First-principles data

ZrMnFe4 (F-43m) was studied in r2SCAN meta-GGA, where its net moment equals 2.01 μB/atom.

Rb2TiTe3 (Cmcm) was studied in DFT (PBE), where its net moment equals 0.00 μB/atom.

SrIr2P2 (P3221) was studied in DFT (PBE), where its net moment equals 0.00 μB/atom.

Within r2SCAN meta-GGA, Er2AlGe2 (Immm) (remark: 4f moments left out) is found to have a net moment of 0.00 μB/atom.

Within r2SCAN+rVV10, TlAuBr4 (P21/c) is found to have a net moment of 0.00 μB/atom.

Within DFT (PBE), La4Pb2Br (I-42d) is found to have a net moment of 0.00 μB/atom.

Within r2SCAN meta-GGA, CsYZnTe3 (Cmcm) is found to have a net moment of 0.00 μB/atom.

CdInAlTe4 (I-4) was studied in HSEsol, where its net moment equals 0.00 μB/atom.

Li2Pd3O7 (P-1) was studied in r2SCAN meta-GGA, where its net moment equals 0.00 μB/atom.

Within r2SCAN meta-GGA, Hg2SiO3(CO3) (Pmc21) is found to have a net moment of 0.00 μB/atom.

Within r2SCAN+D4, LuO(OH) (P63mc) is found to have a net moment of 0.00 μB/atom.

Within r2SCAN meta-GGA, CsTc3Sb5 (P6/mmm) is found to have a net moment of 0.51 μB/atom.

NiBe5C (P4/mmm) was studied in DFT (PBE), where its net moment equals 0.00 μB/atom.

Mn2NiN (I4/mmm) was studied in r2SCAN+rVV10, where its net moment equals 0.00 μB/atom.

Co3V2O8 (C2/m) was studied in r2SCAN+U, where its net moment equals 0.00 μB/atom.

CsSbS2 (C2/c) was studied in r2SCAN+rVV10, where its net moment equals 0.00 μB/atom.